Formula; Space group; System; lab value; Theory; Remark; Electron affinity [eV]
ordered Cd₀.₅Hg₀.₅S₀.₅Se₀.₅; R3m, rhombohedral; (11-20) facet, thickness t = 6.5 Å; -; DFT-PBE; -; 4.52
PbFBr; P4/nmm, tetragonal; free-standing 2D crystal, 1L nanosheet; -; HSE06@PBE; -; 3.88
zinc-blende carborundum; -; (110) facet, H-terminated 6.2 Å slab; -; HSE06@PBE; -; 2.34
zinc-blende TiC; F-43m; (110) surface, 8.3 Å film; -; DFT (LDA); -; 3.67
WSeTe; R3m, rhombohedral; free-standing 2D crystal, N = 2 layers; -; PBE0@PBE; doubtful; 3.95
CdZnO2; R3m; (11-20) surface, 10.0 Å film; -; PBE+D3; -; 4.85
ordered Hf₀.₅Ti₀.₅O₂; C2/m, monoclinic; (100) facet, thickness t = 18.3 Å; -; DFT-PBE; -; 3.47
w-indium mononitride; -; (11-20) facet, thickness t = 7.1 Å; InN (P63mc): electron affinity = 5.8 eV (approximate); DFT-PBEsol; -; 4.89
EuTe; Fm-3m; (001) surface, 15.9 Å film; -; DFT-PBE; -; 3.64
RbGdSe₂; R-3m, rhombohedral; (11-20) facet, thickness t = 6.3 Å; -; DFT-PBEsol; -; 3.16
tetragonal gamma-lithium aluminium oxide; -; (001) facet, thickness t = 9.4 Å; -; DFT-PBE; -; 2.44
hexagonal-diamond germanium; P6₃/mmc, hexagonal; (0001) facet, H-terminated 13.2 Å slab; -; DFT-PBEsol; -; 4.19